Simulation summary

HfMoS₈Sn₂ [C2/m] (P = 1 GPa) was studied in r²SCAN, where its min. optical phonon freq. at Γ (imag. as negative) equals -71.68 cm⁻¹.
CaHf₂MgO₆ [Imm2] was studied in PBEsol, where its K0 equals 177 GPa.
Within PBEsol, Mo₂Nb₃TaW₂ [I4mm] is found to have a vL (polycrystal) of 5.323 km s⁻¹, a polycrystalline transverse sound velocity of 2.645 km s⁻¹ and a θD from elastic constants of 347.9 K.
CdTe ((110) biaxial strain, ε∥ = +2%, ε⊥ = 0) was studied in HSE06, where its calculated minimum vertical band gap equals 1.319 eV. In the lab, unstrained CdTe (F-43m) shows a band gap of 1.5 eV (bulk).
Within PBEsol, Al₂In₃P₄Sb [Imm2] (using the In₃Al₂P₄As cell parameters) is found to have a calculated minimum vertical band gap of 0.690 eV.
Within MACE-MPA-0+D3(BJ) (machine-learned potential), Na₂SbSe₄Y [P2/m] is found to have an atomic volume of 25 Å³ per atom.
Within PBEsol, S₂Se₄V₂W [Cm] (using the WMo₂S₂Se₄ cell parameters) is found to have a calculated bandgap of 0.0 eV.
Pt6AuMn [Fm-3m] was studied in AM05+SOC (remark: not the ground state), where its maximum atom-resolved spin moment equals 3.830 Bohr magnetons and its maximum absolute site-resolved orbital moment m_orb equals 0.021 Bohr magnetons.
ZrTaSnTe6 [P3m1] was studied in HSE06+D3(BJ), where its min. optical phonon freq. at Γ (imag. as negative) equals 25.49 cm⁻¹.
FHLa₂SSe [P3m1] ((1,1) superlattice) was studied in SevenNet-l3i5 (machine-learned potential), where its θD from elastic constants equals 314.1 K.
CdSe₄Sn₃ [P4/mmm] was studied in PET-OMat-S (machine-learned potential), where its second-order elastic constant C44 equals 13.09 GPa, its Poisson's ratio from the Hill-averaged bulk and shear moduli equals 0.297, its vL (polycrystal) equals 3.615 km s⁻¹, its polycrystalline transverse sound velocity equals 1.942 km s⁻¹ and its θD from elastic constants equals 215.7 K.
CaCdVO4 [Cm] was studied in r²SCAN, where its conduction-band effective mass equals 2.56 mₑ.